Simulation summary

Task: estimate the r2SCAN+rVV10 result for antipolar orthorhombic (Pbca) Hf0.5Zr0.5O2 with Sc on 12.5% of the cation sites and Mo on 6.25% of the cation sites (stress-free, one quasi-random Hf13Zr13Sc4Mo2O64 cell).
Answer: ECN of Mo 5.9, mean bond distance of Mo to its bonded neighbours 1.950 Å, ECN of O 3.3 and mean bond distance of O to its bonded neighbours 2.116 Å